Computed values

* MgRuAs (Pnma): r2SCAN meta-GGA theoretical band gap 0.00 eV
* La₄PtGa₁₂ (#229): r2SCAN meta-GGA E_form -0.66 eV per atom
* RbNa₂Tl₃Cl₆ (#12): r²SCAN+rVV10 shifted to the HSE06 gap static refractive index n(0) 1.85, electronic dielectric constant 3.44, index of refraction at 589 nm 1.90, Δn(λ → ∞) 0.027, Δn at 589 nm 0.030, Abbe number 24
* Y₃RuBi (#11), 99Ru Mössbauer parameters: r²SCAN+rVV10 Ru Mössbauer shift δ (w.r.t. Ru metal) 0.18 mm/s, Ru quadrupole coupling constant -0.46 mm/s, ruthenium electric field gradient (Vzz) -5.91 ×10²¹ V/m², quadrupole asymmetry parameter for ruthenium 0.39
* Ta₅Ir₄Pd (#123): r2SCAN meta-GGA unscreened intraband plasma energy 6.44 eV, lowest principal unscreened plasma frequency 5.09 eV, energy of the lowest plasmon mode 14.72 eV, solar absorptance at zero transmittance 38 %, daylight transmittance of a 10 nm film 21 %, energy width ΔE of the hyperbolic window 0.00 eV
* SrAg₅Se₄ (#71): r2SCAN meta-GGA intensity reflection coefficient at 450 nm 23 %, intensity reflection coefficient at 550 nm 21 %, intensity reflection coefficient at 633 nm 18 %, intensity reflection coefficient at 650 nm 17 %
* V₂RhIr₃ (#65): r2SCAN meta-GGA Im ε_inter at ħω = 3 eV 29, Im ε_inter at ħω = 5 eV 9.0
* BaAu₄Al₈Ge (#99): r2SCAN meta-GGA number of electrons in occupied 4s states per Ge atom 1.4, normalized first moment of the occupied Ge 4s projected density of states about EF -8.59 eV, number of electrons in occupied 4p states per Ge atom 3.4, normalized first moment of the occupied Ge 4p projected density of states about EF -2.95 eV
* CsSmS₂ (#166): r²SCAN+rVV10 (remark: 4f levels left out) linear pressure coefficient of Eg -41.2 meV/GPa, theoretical ∂Eg/∂(ln V) 1.89 eV, theoretical slope of the minimum direct gap vs. ln(V/V0) 1.77 eV, K 45.7 GPa
* Ac(NO₃)(OH)₂ (#4): HSE06 hybrid DFT theoretical minimum direct energy gap 5.20 eV, theoretical SOC-corrected band gap 5.04 eV, theoretical SOC-corrected minimum direct gap 5.11 eV
* AgNb₄O₉(AsO₄) (#63): r2SCAN meta-GGA energy separation ΔE to the next valence band 0.00 eV
* KAg₂GeF₈ (#2): r2SCAN meta-GGA electron effective mass me* at 6° to [011] 34 m₀
* Dy₂CdGe₂ (#127): r2SCAN meta-GGA intensity reflection coefficient at 450 nm 49 %, intensity reflection coefficient at 550 nm 50 %, intensity reflection coefficient at 633 nm 47 %, intensity reflection coefficient at 650 nm 46 %
* Cs5Ti2S6 (C2/c): r²SCAN+rVV10 atomic volume 37.3 Å³/atom
* nickelaustinite CaNi(AsO₄)(OH): r²SCAN+U number of electrons in occupied 3d states per Ni atom 8.2, band center ε_3d − E_VBM of occupied Ni states -2.67 eV, number of electrons in occupied 1s states per H atom 0.3, band center ε_1s − E_VBM of occupied H states -6.66 eV, number of electrons in occupied 4s states per As atom 0.5, band center ε_4s − E_VBM of occupied As states -9.42 eV
* TiFeCuSn (F-43m): r2SCAN meta-GGA closest Fe–Sn contact distance 2.68 Å, closest Ti–Cu contact distance 2.68 Å, closest Ti–Fe contact distance 2.68 Å
* Cs₅PtAs₂ (#194): r²SCAN+rVV10 atomic volume 40.5 Å³/atom
* Ca₅MgS₆ (#12): r2SCAN meta-GGA second-order elastic constant C46 6.7 GPa
* Ca3Al3TaSi2O14 (P321): r2SCAN meta-GGA calcium electric field gradient (Vzz) -1.61 ×10²¹ V/m², quadrupole asymmetry parameter for calcium 0.51, magnitude of the Ca quadrupole coupling constant 1.58 MHz, highest nuclear quadrupole resonance frequency of calcium 0.330 MHz, aluminum electric field gradient (Vzz) -1.91 ×10²¹ V/m², quadrupole asymmetry parameter for aluminum 0.01
* GaCr₃VSe₈ (#160): r2SCAN meta-GGA normalized first moment of the occupied V 3d projected density of states about EF -2.12 eV, number of electrons in occupied 4p states per Se atom 4.5, normalized first moment of the occupied Se 4p projected density of states about EF -3.22 eV
* NaCaPt₂P₂ (#26): r2SCAN meta-GGA magnitude of the Ca quadrupole coupling constant 2.85 MHz, highest nuclear quadrupole resonance frequency of calcium 0.612 MHz
* TiCr₆P₄ (#187): r2SCAN meta-GGA highest spin moment in any atom-centred sphere 2.43 μ_B
* Tl₃NbSe₂S₂ (#42): r²SCAN shifted to the HSE06 gap + spin-orbit coupling a-axis refractive index at 589 nm 3.17, refractive index nb at 589 nm 3.21, c-axis refractive index at 589 nm 3.21
* HfZrTa₂Sn₂ (#107): r2SCAN meta-GGA second-order elastic constant C11 161 GPa, second-order elastic constant C12 147 GPa, second-order elastic constant C13 97.4 GPa, second-order elastic constant C33 261 GPa, second-order elastic constant C44 43.8 GPa, second-order elastic constant C66 142 GPa
* SrCaGa₂Si₂ (#194): r2SCAN meta-GGA intensity reflection coefficient at 450 nm 45 %, intensity reflection coefficient at 550 nm 40 %, intensity reflection coefficient at 633 nm 32 %, intensity reflection coefficient at 650 nm 30 %
* La4Ga2Ge5 (P2/m): r2SCAN meta-GGA Im ε_inter at ħω = 0.5 eV 41, Im ε_inter at ħω = 0.75 eV 30, Im ε_inter at ħω = 1 eV 29, Im ε_inter at ħω = 1.25 eV 31, Im ε_inter at ħω = 1.5 eV 28, Im ε_inter at ħω = 2 eV 19
* NaCl-type DyBi: r²SCAN+rVV10 second-order elastic constant C11 154 GPa, second-order elastic constant C12 16.4 GPa, second-order elastic constant C44 25.9 GPa
* ScRhGa₅ (#123): r2SCAN meta-GGA scandium electric field gradient (Vzz) -1.07 ×10²¹ V/m², quadrupole asymmetry parameter for scandium 0.00, magnitude of the Sc quadrupole coupling constant 5.69 MHz, highest nuclear quadrupole resonance frequency of scandium 1.22 MHz, rhodium electric field gradient (Vzz) 0.31 ×10²¹ V/m², quadrupole asymmetry parameter for rhodium 0.00
* Tl₃Mg₂SbTe₆ (#12), 121Sb Mössbauer parameters: r²SCAN+rVV10 isomer shift at Sb nuclei (InSb standard) -5.32 mm/s, Sb quadrupole coupling constant 0.78 mm/s, antimony electric field gradient (Vzz) -1.78 ×10²¹ V/m², quadrupole asymmetry parameter for antimony 0.06
* marcasite-type MnSb2 (Pnnm): r2SCAN meta-GGA (remark: metallic, and in good metals electrons carry most of the heat) ratio of bulk modulus to shear modulus 1.73, longitudinal sound velocity 3.76 km/s, transverse sound velocity 2.15 km/s, Debye-averaged speed of sound 2.39 km/s, Debye temperature TD 246 K, glass limit of κ_lat 0.53 W/mK
* Sr₂Cu₂Sn₃ (#63): r2SCAN meta-GGA DOS(EF) (with SOC) 0.38 per eV per atom
* Sr₄Mg₃Rh₂ (#12): r2SCAN meta-GGA intraband plasma frequency 3.00 eV, RMS Fermi velocity 4.05 ×10⁵ m/s, electrical resistivity times electron MFP 23.7 ×10⁻¹⁶ Ω m², lowest Drude plasma frequency 2.44 eV, largest intraband plasma frequency 3.25 eV, ρλ product along the best axis 20.0 ×10⁻¹⁶ Ω m²